Computed values

low-cristobalite SiO₂(101) with 4.9 single silanol groups per square nanometre, reaction O-AlMe2* + H2O → O-AlMe(OH)* + CH4 (co-reactant's ligand exchange; following O-H* + AlMe3 → O-AlMe2* + CH4; the grafted Al is bonded to one O and one OH of the surface), in-plane supercell area 1.63 nm²
functional: ωB97M-V//r2SCAN+rVV10 with a CCSD(T) cluster correction
remark: not checked against measurements
E_ads of the unreacted molecule (negative = bound): -0.89 eV
reaction energy from separated reactants to separated products: -1.51 eV
ΔE_rxn from the separated reactants to the adsorbed products, prior to desorption: -1.12 eV